Calculated properties

Within hybrid DFT (HSE06), 2H-SnS2 (P-3m1) is found to have a calculated bandgap energy of 2.31 eV. In experiments on it, the band gap is 2.21 eV (CdI2 type, indirect, optical absorption).
The (001) surface of orthorhombic CsO4I (Pnma) (21.6 Å film) was studied in hybrid DFT (HSE06), where its calculated bandgap energy equals 4.82 eV.
Within DFT (r2SCAN), monoclinic OsSbTe (P21/c, monoclinic) is found to have a calculated bandgap energy of 0.96 eV.
the trigonal Pd2IrTe6(10-10) surface (P-31m, trigonal) (18.5 Å thick film) was studied in hybrid DFT (HSE06), where its calculated bandgap energy equals 0.00 eV.